We ran GGA-PBEsol on trigonal intermetallic CoNiCuAl3 in P3m1 and found that its bulk resistivity × MFP, basal plane is 10.90 10⁻¹⁶ Ω m², its ρλ product along [001] is 13.13 10⁻¹⁶ Ω m², its ν_VRH is 0.304, its polycrystalline longitudinal elastic wave velocity vl is 6.594 km/s, its polycrystalline transverse sound velocity is 3.496 km/s and its ΘD (elastic) is 509.2 K. When tetragonal nickel germanide (Ni3Ge) in I4/mmm is calculated with GGA-PBEsol, the bulk resistivity × MFP, basal plane is 11.77 10⁻¹⁶ Ω m² and the ρλ product along [001] is 5.536 10⁻¹⁶ Ω m². We ran GGA-PBEsol on trigonal yttrium scandium sulfide (YSc2S3) in P-3m1 and found that its bulk resistivity × MFP, basal plane is 10.00 10⁻¹⁶ Ω m², its ρλ product along [001] is 9.387 10⁻¹⁶ Ω m², its ν_VRH is 0.277, its polycrystalline longitudinal elastic wave velocity vl is 6.587 km/s, its polycrystalline transverse sound velocity is 3.656 km/s and its ΘD (elastic) is 461.5 K. We ran GGA-PBEsol on TaAu3 in P-6m2 and found that its bulk resistivity × MFP, basal plane is 10.26 10⁻¹⁶ Ω m² and its ρλ product along [001] is 13.86 10⁻¹⁶ Ω m². We ran r2SCAN meta-GGA on SrPdAuAg in I-4m2 and found that its bulk resistivity × MFP, basal plane is 17.85 10⁻¹⁶ Ω m² and its ρλ product along [001] is 18.37 10⁻¹⁶ Ω m². When tetragonal intermetallic Rh3Pt in I4/mmm is calculated with GGA-PBEsol, the bulk resistivity × MFP, basal plane is 3.391 10⁻¹⁶ Ω m² and the ρλ product along [001] is 3.836 10⁻¹⁶ Ω m². When tetragonal intermetallic Sc3Cu2Al in P4/mmm is calculated with GGA-PBEsol, the bulk resistivity × MFP, basal plane is 11.94 10⁻¹⁶ Ω m², the ρλ product along [001] is 18.73 10⁻¹⁶ Ω m², the ν_VRH is 0.284, the polycrystalline longitudinal elastic wave velocity vl is 5.758 km/s, the polycrystalline transverse sound velocity is 3.164 km/s and the ΘD (elastic) is 405.7 K. We ran r2SCAN meta-GGA on MgAu3 in I4/mmm and found that its bulk resistivity × MFP, basal plane is 10.04 10⁻¹⁶ Ω m² and its ρλ product along [001] is 8.609 10⁻¹⁶ Ω m². When rhombohedral Sc2PO in R-3m is calculated with r2SCAN meta-GGA, the bulk resistivity × MFP, basal plane is 14.98 10⁻¹⁶ Ω m² and the ρλ product along [001] is 11.42 10⁻¹⁶ Ω m². When tetragonal intermetallic Ni3Sn in I4/mmm is calculated with r2SCAN meta-GGA, the bulk resistivity × MFP, basal plane is 12.77 10⁻¹⁶ Ω m² and the ρλ product along [001] is 6.085 10⁻¹⁶ Ω m². We ran GGA-PBEsol on tetragonal intermetallic Hf2Zr3Cu in P4/mmm and found that its bulk resistivity × MFP, basal plane is 8.850 10⁻¹⁶ Ω m², its ρλ product along [001] is 20.71 10⁻¹⁶ Ω m², its ν_VRH is 0.322, its polycrystalline longitudinal elastic wave velocity vl is 4.190 km/s, its polycrystalline transverse sound velocity is 2.147 km/s and its ΘD (elastic) is 262.9 K. We ran GGA-PBEsol on tetragonal TaNbSi2As2 in P4mm and found that its bulk resistivity × MFP, basal plane is 42.93 10⁻¹⁶ Ω m², its ρλ product along [001] is 43.28 10⁻¹⁶ Ω m², its ν_VRH is 0.245, its polycrystalline longitudinal elastic wave velocity vl is 6.068 km/s, its polycrystalline transverse sound velocity is 3.526 km/s and its ΘD (elastic) is 463.9 K.